a-HfO₂ slab with 6.7 surface OH per nm², reaction Hf(NMe2)4 → HfC8H24N4(H)* (in which the surface's O-H bond parts, with what it took from the surface in brackets; Hf(NMe2)4 = tetrakis(dimethylamido)hafnium) at a full inhibitor layer of (diethylamino)trimethylsilane (bound by SiMe3(NEt2) + H* → SiC3H9* + C4H11N; 2.5 per nm²), in-plane cell area 1.19 nm² | rev-vdW-DF2//r²SCAN+rVV10 (remark: not checked against measurements; one patch of a glass that a learned potential made) | TS energy relative to separated reactants -0.32 eV | activation barrier relative to the adsorbed state 0.40 eV | change in transition-state energy on inhibition, inhibited minus uninhibited, most favourable site on each surface 1.55 eV
In-Ga-Zn oxide (amorphous, 1:3:2 metal atomic ratio), O atom (bonded to 2 Ga and 2 Zn; 2.99 Å from the defect) at an O vacancy holding one H (charge -1; as H on metal; the missing O was bonded to 1 In, 1 Ga and 1 Zn; nearest metals Zn at 1.5 Å, Ga at 1.6 Å, In at 2.4 Å, Ga at 3.1 Å and Zn at 3.3 Å) | LAK on r²SCAN geometries (remark: such values missed their lab check; a learned potential made the glass; the structure isn't a minimum in HSE06; metals trap two of the electrons, and in HSE06 such forms are almost never as stable as charge +1) | ¹⁷O quadrupolar coupling constant C_Q -1.73 MHz
one Sb atom on free-standing pristine monolayer 1H-MoS2 | r²SCAN+rVV10 (remark: this method missed its lab check) | adsorption energy at the most stable site, relative to the isolated atom (positive = bound) 0.28 eV | transition-state energy relative to the isolated atom, for passage through the sheet 5.88 eV | ΔE at the most stable site vs. bulk Sb 2.51 eV | formation energy of the pass-through transition state, referenced to bulk Sb 8.67 eV
gaseous AlMe2(OiPr), name: isopropoxodimethylaluminium (DMAI) | CCSD(T)//ωB97X-D3(BJ) (remark: not checked against measurements; the ion is at best metastable) | electron affinity (adiabatic) -0.02 eV | vertical photodetachment energy of the anion 0.76 eV
the reaction SiIN(C(CH3)(NCH(CH3)2))(CH(CH3)2)* → SiN(C(CH3)(NCH(CH3)2))(CH(CH3)2)* + I* on Ni/Si-terminated NiSi(111) | optB88-vdW//rev-vdW-DF2 (remark: not checked against measurements; the surface itself rearranges) | reaction energy for separately adsorbed reactants and products -0.90 eV
dissociation of adsorbed SiCl₂I₂ into SiClI₂* and Cl* on Si-terminated t-WSi₂(112) (tetragonal) | harmonic transition-state theory on optB88-vdW//rev-vdW-DF2 (remark: the same calculation in rev-vdW-DF2 missed its lab check on barriers; further bonds break past the saddle) | log10(k_rev/s⁻¹) at 300 °C, per site at unit coverages 1.3 | log10 of the reactive sticking coefficient at 300 °C 0.0
Ge in Fd3̄m, no. 227, interstitial cobalt atom at a pure-edge Lomer dislocation, Burgers vector 1/2⟨110⟩, line along ⟨110⟩, glide plane (001), core structure: 5/7 ring, one defect per 16.1 Å of line | r2SCAN (remark: this method missed its lab check in Si; the clean dislocation would itself be charged; the crystal between the cell's cores is strongly sheared) | defect–dislocation binding energy for q = +1, positive for attraction 0.14 eV
HfZrO₄ in Pc, no. 7, titanium substituting for hafnium (Ti(Hf)), defect with net charge 0 in the polar orthorhombic polymorph, (001) planes occupied alternately by hafnium and zirconium | r2SCAN (remark: such values missed their lab check) | ΔE_B(O 1s) w.r.t. perfect bulk (initial-state approx., 1 atom, 3.3 Å from defect center) 0.00 eV | ΔE_B(O 1s) w.r.t. perfect bulk (initial-state approx., 1 atom, 3.5 Å from defect center) 0.01 eV | ΔE_B(O 1s) w.r.t. perfect bulk (initial-state approx., 1 atom, 4.4 Å from defect center) 0.10 eV